First-principles data

zinc-blende ZnS in F-43m, S on Zn's site, charge 0, C3v symmetry by DFT (r2SCAN) (remark: the structure may be metastable in r2SCAN; the structure changed as it relaxed; may depend on the cell's size and k-points) → average S–S bond length over 3 bonds to the defect S 2.343 Å, net spin magnetic moment 0 Bohr magnetons